Simulation summary

| formula | space group | case | functional | remark | result | experiment |
|---|---|---|---|---|---|---|
| CdPd3Zr2 | #99 | (110) surface | r²SCAN | - | work function 4.26 eV | - |
| Al3Se4 | #215 | wavelength: 633, thickness: 10 | PBEsol, for the best-conducting or the mean polarisation | - | energy of the lowest plasmon for the best-conducting or the mean polarisation 1.70 eV | - |
| spinel CdCr2S4 | Fd-3m | - | the RPA on formation and cohesion (on r2SCAN's orbitals) | - | formation energy by the RPA -0.92 eV per atom; cohesive energy by the RPA 3.67 eV per atom | - |
| Mn4Ta2O9 | P-3c1 | - | r²SCAN | - | density 6.93 g/cm³; energy above competing phases -9 meV/atom; cohesive energy 6.14 eV/atom | density 6.81 g/cm³ (hexagonal, Mn4Nb2O9 type, X-ray density) |
| delafossite FeCuO2 | - | - | PBEsol+U, on the structure from r2SCAN+U, of the electrons alone, at long wavelengths | - | refractive index 3.163; birefringence 0.133 | - |
| Pd4La3Ge4 | #71 | - | r²SCAN | - | resistivity at 300 K of a square wire 8 nm wide in r2SCAN, with any correction for spin-orbit coupling 73.4 μΩ cm; Drude lifetime of the electrons at 300 K in r2SCAN, with any correction for spin-orbit coupling 5.0 fs; phonon-limited resistivity at 77 K by Ziman's formula in r2SCAN, with any correction for spin-orbit coupling 17.40 μΩ cm; plasma energy in r2SCAN, with any correction for spin-orbit coupling 3.42 eV; rise of the phonon-limited resistivity with temperature at 300 K in r2SCAN, with any correction for spin-orbit coupling 0.345 % per K; ratio of the highest to the lowest resistivity by direction 2.11 | - |
| Al3Ba3N5 | #15 | - | r²SCAN | - | magnetic moment 0.00 μB per atom | - |
| SnBeAg2Se4 | #82 | - | r2SCAN's bands and phonons, by Fröhlich's formula | - | Fröhlich coupling α of the more strongly coupled carrier, with r2SCAN's phonons 0.6 | - |
| Ta2Te | P4/nmm | - | anisotropic Eliashberg theory in PBEsol | - | superconducting temperature by anisotropic Eliashberg theory 6.7 K | - |
| KNaGeO3 | Pna21 | - | r²SCAN | - | density 3.47 g/cm³; energy above competing phases 0 meV/atom; cohesive energy 4.33 eV/atom | - |
| brookite TiO2 | #61 | - | r²SCAN | - | magnetic moment 0.00 μB per atom | - |
| HfSe | #187 | (10-10) surface | r2SCAN+rVV10 | - | surface energy 1.81 J/m² | - |
| ScBiO3 | #161 | - | r²SCAN | - | lattice thermal conductivity in its best direction at 300 K by the Boltzmann equation in r2SCAN 3.48 W/(m K) | - |
| In2CuPSe2 | #119 | - | r2SCAN+rVV10 | - | lattice thermal conductivity in its best direction at 300 K by the Boltzmann equation in r2SCAN 10.35 W/(m K); rise in the lattice thermal conductivity in r2SCAN with dispersion forces at 300 K with one isotope of each element 0.59 % | - |
| GaZr3C4 | #221 | - | r²SCAN | - | bulk modulus 207 GPa | - |
| alpha-GeS | - | (001) surface | r2SCAN+rVV10 | - | surface energy 0.36 J/m² | - |
| Ag2Ba3S4 | #12 | - | r2SCAN+rVV10 | - | shear modulus 24 GPa; Young's modulus 63 GPa | - |
| Ba4Cu2O7 | P21/c | - | derived from AMSET without the carriers' screening of phonons (r2SCAN's bands fitted to HSE06's, with spin-orbit coupling), and from the phonons' Boltzmann equation (r2SCAN+U) | - | peak figure of merit with holes at 600 K for the lattice scaled from 300 K 0.047 | - |
| ZnBaPF | #129 | - | r2SCAN+rVV10 | - | shear modulus 36 GPa; Young's modulus 91 GPa | - |
| Cd4TeSe3 | Pmm2 | - | r2SCAN+rVV10 | - | volume 29.9 Å³ per atom | - |
| Hf3LiN4 | #139 | - | r²SCAN | - | formation energy -1.81 eV per atom | - |
| ZrHfSb | #129 | - | r²SCAN | - | formation energy -0.57 eV per atom | - |
| Ni12Ho2Ge7 | #174 | - | r²SCAN | 4f moments left out | magnetic moment 0.00 μB per atom | - |
| WUO5 | #17 | - | r²SCAN | - | largest atomic moment 1.29 μB; magnetisation 0.00 T; lead of parallel spins over the best other order -31 meV per magnetic atom | - |
| NiV2O6 | P-1 | - | r2SCAN, with a whole hole | - | cross-section at the first peak of the O K edge with a whole hole 0.769 Mb; first peak of the O K edge with a whole hole 530.82 eV; first inflection of the O K edge with a whole hole 529.1 eV; tallest peak of the O K edge with a whole hole 543.0 eV | - |
| CeBa3S7 | #44 | - | AMSET without the carriers' screening of phonons (r2SCAN's bands fitted to HSE06's, with spin-orbit coupling) | - | share of polar phonons in the pure crystal's scattering of electrons at 300 K 91 %; ratio of the best axis's peak power factor with electrons at 300 K by AMSET to the worst axis's at that doping 9.9; peak power factor with electrons at 300 K by AMSET along the best axis 1.7 μW/(cm K²); conductivity with 10¹⁹ electrons per cm³ at 300 K by AMSET 1 S/cm; mobility with 10¹⁹ electrons per cm³ at 300 K by AMSET 0.0 cm²/(V s) | - |
| GaIn2BiS6 | #11 | - | strained cells' levels (r2SCAN, without spin-orbit coupling) | - | electrons' deformation potential 2.4 eV | - |
| ReVO4 | #12 | - | r²SCAN | - | magnetic moment 0.00 μB per atom | - |
| kesterite SnMgCu2Se4 | - | bands: hse06, direction: fastest, kelvin: 300, field: 100, length: 50, height: 0.7 | ensemble Monte Carlo (on r2SCAN's valleys corrected by HSE06, with an input set by hand) | with an input chosen by hand | mean velocity of electrons over their first 50 nm at 100 kV/cm 3.44 10⁷ cm/s; electron mobility along the field by Monte Carlo 2000 cm²/(V s) | - |
| rock-salt CaS | Fm-3m | - | HSE | - | calculated least direct gap 4.32 eV; density 2.59 g/cm³; energy above competing phases -379 meV/atom | smallest direct gap 5.3 eV, density 2.602 g/cm³ (rock salt, 298 K, X-ray density) |
| TiHf2N | #71 | - | r²SCAN | - | spin polarisation of the current, negative for the minority spin 0.00 %; lowest plasma frequency of any direction 2.85 eV; highest plasma frequency of any direction 4.66 eV; resistivity times mean free path 16.6 10⁻¹⁶ Ω m²; resistivity times mean free path, along the best axis 9.6 10⁻¹⁶ Ω m²; resistivity times mean free path, along the worst axis 28.8 10⁻¹⁶ Ω m² | - |
| ordered Ga0.75Al0.25N | #31 | temperature: 300 | r²SCAN | - | lattice thermal conductivity along c at 300 K by the Boltzmann equation in r2SCAN 137.04 W/(m K) | - |